DFT results

A Zn atom (neighbours O at 1.95, 1.96 and 2.03 Å; H at 1.63 Å; nearest metal Ga at 2.90 Å; 1.63 Å from the defect) at an O vacancy holding one H (charge -1; as H on metal; the missing O was bonded to 1 In and 2 Zn; nearest metals Zn at 1.8 Å, Zn at 2.0 Å, In at 2.1 Å, In at 3.3 Å and Ga at 3.4 Å) in a-In–Ga–Zn–O with cation ratio In:Ga:Zn = 3:1:2 was studied in r²SCAN (remark: not checked against measurements; a learned potential made the glass; it may ionize in a larger cell; metals trap two of the electrons, and in HSE06 such forms are almost never as stable as charge +1; without the cell's charged background, about 0.2 eV higher per unit of positive charge; with the core hole its sign may differ), where its initial-state zinc 1s core-electron binding energy minus its mean value in the film without defects equals 0.78 eV and its initial-state zinc 1s core-electron binding energy minus that of the same atom without the defect equals 0.76 eV.
An N atom (in C4H10N; bonded to 2 C, and to Ge of the surface) of the adsorbed product of the step SiH2(NEt2)2 → SiH2(NEt2)* + NEt2* on bare Ge(100) in the p(2×2) buckled-dimer reconstruction (adsorbate coverage of 0.78 per nm²) was studied in r2SCAN+rVV10 (remark: the product may have lower forms), where its interatomic distance between bonded N and C atoms equals 1.46 Å, its r(N_ads–Ge_surf) equals 1.87 Å and its height h above the top non-H atom of the adsorbate-free slab equals 1.4 Å.
Within PBEsol, the band of the symmetric C-H stretch of CH3 bonded to S (one mode per cell) at the reacting site after the step OH* + MeSO3H → O3SMe* + H2O on hydroxylated m-HfO2(-111) surface (OH coverage: 2.3 nm⁻² terminal, 2.3 nm⁻² bridging) (A_cell = 1.3 nm²) (remark: not checked against measurements; the product may have lower forms) is found to have a per-cell infrared absorption intensity for light polarized normal to the surface of 0.1 km/mol.
GaSb (F-43m) with a substitutional cadmium concentration of 1.1×10²¹ cm⁻³ (6.25% of the gallium sublattice) (periodically arranged neutral impurities, cell dimensions from r2SCAN+rVV10 for the undoped crystal, no spin-orbit interaction) was studied in HSE06 on r2SCAN geometries (remark: this method missed its lab check), where its optical bandgap increase with EF lowered rigidly in the undoped host bands to give the same hole count equals 0.694 eV, its rigid-band optical mass of the undoped host at the same hole density equals 0.349 m0 and its unscreened ħω_p (undoped host, rigid bands, same hole concentration) equals 2.08 eV.